compound & case & method & remark & N$_{contacts}$/A for Sc(film)–Nb(electrode) [per nm²] & min. contact length (film Sc to electrode Nb) [angstrom] & avg. contact length, film Sc to electrode Nb [angstrom] \\
\hline
wurtzite-type Al$_{0.67}$Sc$_{0.33}$N(0001) capacitor with Nb-terminated NbN(111) electrodes at zero bias & 8 cation planes thick, ordered alloy with zigzag chains of the rarer cation, rock-salt NbN strained to fit the film, abrupt single-domain model, at the interface that the polarization points toward & r2SCAN+rVV10 & not checked against measurements; the electrode is strained by up to 5.0% & 10.9 & 3.04 & 3.10 \\